Simulation summary

PET-OMat-S (machine-learned potential) run on Ni2AuZn (space group P4/mmm, No. 123) finished: bulk modulus B = 154 GPa
optB88-vdW run on Sr3C (space group Cmme, No. 67), pressure: 1.5 GPa finished: volume = 33.4 Å³/atom
DFT-r2SCAN run on ordered Sr0.5Ca0.5S2 (space group C2/m, No. 12) finished: theoretical bandgap energy = 0.71 eV
DFT-r2SCAN run on Sr2SH2 (space group I4/mmm, No. 139) finished: strong-absorption onset (α = 10 μm⁻¹) = 3.984 eV, R(589 nm) = 14.00 %, real refractive index (589 nm) = 2.195, absorption index k at 589 nm = 0.000, real refractive index (193 nm) = 2.374, absorption index k at 193 nm = 1.744
WC run on VAu2 (space group Immm, No. 71) (remark: not the ground state) finished: density of electronic states g(E) within roughly 0.2 eV on either side of the Fermi level = 1.073 states/eV per atom, average v_F = 2.250 10⁵ m/s, spin polarisation near the Fermi level = 69.96 %, largest atomic spin magnetic moment = 1.432 Bohr magnetons
DFT-r2SCAN run on TaC2 (space group P6/mmm, No. 191) finished: formation energy = 1.38 eV/atom
r2SCAN+D3(BJ) run on CH4N2Se (space group Pmc21), on the lattice of CH4N2S (remark: doubtful: a control may not isolate what it is meant to, or may not be quite as described) finished: average electron effective mass = 1.36 mₑ
DFT-r2SCAN run on Co2Fe5Ni5 (space group C2/m, No. 12) finished: volume = 11.2 Å³/atom
MACE-MPA-0 (machine-learned potential) run on FeCu2 (space group Fmmm, No. 69), +0.75% (001) biaxial strain (remark: not the ground state) finished: E(ε) − E(0) = 0.658 meV/atom, ⟨σ_∥⟩ (tension positive) = 1.163 GPa
OFR2 run on AgMnSe2 (space group R3m, No. 160) finished: theoretical bandgap energy = 0.00 eV
DFT-PBEsol run on V3Co7 (space group C2/m, No. 12) finished: density of electronic states g(E) within roughly 0.2 eV on either side of the Fermi level = 0.970 states/eV per atom
DFT-r2SCAN run on Sr2CoB2O6 (space group C2/m, No. 12) finished: largest atomic spin magnetic moment = 2.712 Bohr magnetons
DFT-r2SCAN run on Hf3RhNi2Al3 (space group P-62m) finished: volume = 16.0 Å³/atom
optB88-vdW run on BaAg2GeSe3S (space group Cm), +1.5% biaxial strain in the (010) plane finished: theoretical bandgap energy = 0.15 eV
RS-DDH run on Mg3WN4 (space group C2/m, No. 12), +1% biaxial strain parallel to (001), zero out-of-plane strain finished: theoretical E_g (direct) = 4.136 eV
DFT-r2SCAN run on InSn (space group P-6m2, No. 187) finished: theoretical bandgap energy = 0.00 eV; vs experimental value: InSn (phase not stated): band gap 0 eV (a metal, no gap)
WC run on Ti3SbO2 (space group P-3m1, No. 164) finished: density of electronic states g(E) within roughly 0.2 eV on either side of the Fermi level = 0.834 states/eV per atom
TASK run on C14H4S12 (space group P-1, No. 2), pressure: 6 GPa finished: theoretical bandgap energy = 0.88 eV
MACE-MPA-0 (machine-learned potential) run on NbSe2 (space group Pa-3) (remark: doubtful: it includes the strain energy of another functional's geometry) finished: formation energy = -0.40 eV/atom
MS1 run on ScInGaAlO6 (space group R3, No. 146) finished: formation energy = -2.51 eV/atom
PET-OMAD-S+D3(BJ) (machine-learned potential) run on ordered W0.5Mo0.5S1.5Te0.5, two-dimensional (2D) nanosheet, biaxial in-plane strain ε = +1.6% finished: E(ε) − E(0) = 7.095 meV/atom, mean in-plane 2D stress (positive = tensile) = 2.355 N/m
PBEsol+DMFT run on AuMnS2 (space group C2/c) finished: maximum long-time d-shell magnetic moment in the paramagnetic phase = 2.350 Bohr magnetons, max. instantaneous d moment = 2.766 Bohr magnetons
DFT-r2SCAN run on ordered CdAlSi0.5Ge0.5O4F (space group C2, No. 5), uniaxial ε_[010] = -2.4%, ε_⊥ = 0 finished: E(ε) − E(0) = 6.514 meV/atom, applied uniaxial stress (σ > 0 for tension) = -8.114 GPa
DFT (LDA) run on Zr3V2C3N2 (space group I4/mmm, No. 139) finished: density of electronic states g(E) within roughly 0.2 eV on either side of the Fermi level = 0.520 states/eV per atom
DFT-PBEsol run on zirconium diselenide, two-dimensional (2D) nanosheet finished: theoretical bandgap energy = 0.33 eV
DFT (LDA) run on C20H12F2N4O4 (space group C2/c, No. 15) (remark: doubtful) finished: average electron effective mass = 7.37 mₑ
PET-OMat-S (machine-learned potential) run on In4Al2N3P3 (space group P3m1, No. 156) finished: minimum optical phonon frequency ω_min at the Γ point (imaginary modes negative) = 28.25 cm^-1
PET-OMat-S (machine-learned potential) run on Fe3Co4Pd (space group Pm, No. 6) finished: volume = 11.9 Å³/atom
SCAN run on Ti4TaGe5 (space group P4/mmm, No. 123) finished: formation energy = -0.40 eV/atom
r2SCAN+D4 run on In2B2NAs3 (space group Amm2, No. 38) finished: density of electronic states g(E) within roughly 0.2 eV on either side of the Fermi level = 0.398 states/eV per atom
Stillinger-Weber (force field) run on ordered Cd0.375Hg0.625S0.5Se0.5 (space group P3m1, No. 156) (remark: without LO-TO splitting) finished: highest phonon wavenumber at q = 0 (without LO–TO splitting) = 356 cm^-1
HSEsol run on CsRbIrCl4Br2 (space group I-4m2, No. 119) finished: largest atomic spin magnetic moment = 0.608 Bohr magnetons